Calculated properties

HSE03 predicts that the (1 0 0) face of orthorhombic zinc(II) selenide [Pmmn, orthorhombic] (4.0 Å slab) has a calculated Eg^dir of 3.274 eV. In the lab, bulk ZnSe (F-43m) shows a band gap of 2.58 eV (298 K). r2SCAN+rVV10 predicts that Ta2N [P-31m] has a DOS near EF (about ±0.4 eV) of 0.349 states/eV per atom. hybrid DFT (HSE06) gives the (010) surface of In3Ga2AsSb4 [Cm] (4.4 Å film) a calculated bandgap of 1.69 eV. SevenNet-0 (machine-learned potential) gives a neutral Se vacancy (site 3 of 4) in MgPbSn4Se6 [P2/m] (24-atom cell, from the pure elements) a defect formation enthalpy ΔHf of 1.44 eV. DFT (PBEsol) predicts that triclinic ordered GaP0.5As0.5 [P-1, triclinic] has a mean atomic volume of 17.7 Å3/atom. DFT (PBEsol) gives the (1 1 0) face of B2 DyCd (7.9 Å slab) an average nearest-neighbor distance ⟨dNN⟩ of 3.191 Å, an extent of the slab's atomic coordinates along the surface normal of 5.279 Å and a shortest interatomic contact of 3.160 Å. DFT (PBEsol) predicts that the (1 0 0) face of orthorhombic Ti3AuAl2 [Cmmm, orthorhombic] (3.9 Å slab) has a DOS near EF (about ±0.2 eV) of 2.118 states/eV per atom. HSE06+D3(BJ) gives neutral tellurium on the selenium site (site 1 of 3) in trigonal Pt5S4Se3Te3 [P3m1, trigonal] (45-atom cell, μi = μi(pure element)) (remark: doubtful: it includes the strain energy of another functional's geometry) a defect formation enthalpy ΔHf of 0.00 eV.